Computed values

r2SCAN meta-GGA predicts that K3Fe2Sc(SeO3)6 [P-31m] has a density of 3.12 g/cm³, an energy above competing phases of 47 meV/atom and a cohesive energy of 4.19 eV/atom.
Experimentally, V3N (hexagonal) has a density of 5.98 g/cm³. r2SCAN meta-GGA gives V3N [R-3c] a density of 6.15 g/cm³, an energy above competing phases of 67 meV/atom, a cohesive energy of 5.46 eV/atom and a states at Fermi level of 0.77 per eV per atom.
r²SCAN+rVV10 predicts that ZnBe2Se3 [I-4m2] has a density of 4.72 g/cm³, an energy above competing phases of 23 meV/atom and a cohesive energy of 3.81 eV/atom.
MS2 gives Zn7CrSn4N12 [Pmn21] a density of 6.26 g/cm³.
r2SCAN meta-GGA predicts that Ge4Si5O18 [C2] has a density of 3.40 g/cm³, an energy above competing phases of 37 meV/atom and a cohesive energy of 5.78 eV/atom.
r²SCAN+rVV10 predicts that Ca2HgCdS4 [R-3m] has a density of 5.00 g/cm³, an energy above competing phases of 89 meV/atom and a cohesive energy of 3.76 eV/atom.
r2SCAN meta-GGA gives Si2O3 [P-62c] a density of 2.25 g/cm³, an energy above competing phases of 139 meV/atom and a cohesive energy of 6.15 eV/atom.
r2SCAN meta-GGA gives RuIn3 [P42/mnm] a density of 8.22 g/cm³, an energy above competing phases of -241 meV/atom and a cohesive energy of 3.62 eV/atom.
Measurements on LiFeO2 (cubic, Fm-3m) find a density of 4.368 g/cm³ (single crystal). r²SCAN+U gives t-LiFeO2 [Pna21] a density of 3.57 g/cm³ and an energy above competing phases of 12 meV/atom.
r2SCAN meta-GGA predicts that Li3Sc2Al15 [R-3m] has a density of 2.58 g/cm³, an energy above competing phases of 13 meV/atom, a cohesive energy of 3.57 eV/atom and a states at Fermi level of 0.27 per eV per atom.
Experimentally, WB2 (phase not stated) has a density of 13 g/cm³. r2SCAN meta-GGA gives ω-WB2 a density of 12.45 g/cm³, an energy above competing phases of 34 meV/atom, a cohesive energy of 7.12 eV/atom and a states at Fermi level of 0.25 per eV per atom.
r²SCAN+U gives Li4WO5 [P-1] a density of 5.46 g/cm³ and an energy above competing phases of -48 meV/atom.
DFT (PBEsol) gives Pt5Si3 [Amm2] a density of 14.07 g/cm³, an energy above competing phases of 88 meV/atom and a states at Fermi level of 0.23 per eV per atom.
r2SCAN meta-GGA gives Ba2LaAu2Zn [P4/mmm] a density of 7.91 g/cm³, an energy above competing phases of 76 meV/atom, a cohesive energy of 3.30 eV/atom and a states at Fermi level of 0.84 per eV per atom.
r2SCAN meta-GGA gives RaTiO3 [P4mm] a density of 7.69 g/cm³, an energy above competing phases of -14 meV/atom and a cohesive energy of 6.22 eV/atom.
r²SCAN+U gives La2Cu2O5 [C2/c] a density of 6.89 g/cm³.
r²SCAN+rVV10 predicts that BeSiS3 [I-42d] has a density of 2.47 g/cm³, an energy above competing phases of 41 meV/atom and a cohesive energy of 4.48 eV/atom.
r2SCAN meta-GGA predicts that Y2ScN3 [P-3m1] has a density of 5.40 g/cm³, an energy above competing phases of 52 meV/atom and a cohesive energy of 6.42 eV/atom.
r2SCAN meta-GGA gives NdCuSb2 [P4/nmm] a density of 7.77 g/cm³, an energy above competing phases of -6 meV/atom and a states at Fermi level of 0.29 per eV per atom.
r2SCAN meta-GGA gives GaAl2As3 [Imm2] a density of 4.22 g/cm³, an energy above competing phases of 3 meV/atom and a cohesive energy of 3.67 eV/atom.
PBE0 predicts that Cs2ErAlO4 [I-4] has a density of 5.43 g/cm³ and an energy above competing phases of 32 meV/atom.
r²SCAN+rVV10 predicts that Rb2CdSnTe4 [I-42m] has a density of 5.28 g/cm³, an energy above competing phases of -34 meV/atom and a cohesive energy of 2.86 eV/atom.
Measurements on CrB2 (P6/mmm) find a density of 5.15 g/cm³. r2SCAN meta-GGA predicts that CrB2 [R-3m] has a density of 5.25 g/cm³, an energy above competing phases of 13 meV/atom, a cohesive energy of 5.63 eV/atom and a states at Fermi level of 0.31 per eV per atom.
r2SCAN meta-GGA gives HfMo [Pm-3m] a density of 12.56 g/cm³, an energy above competing phases of 187 meV/atom, a cohesive energy of 5.93 eV/atom and a states at Fermi level of 1.83 per eV per atom.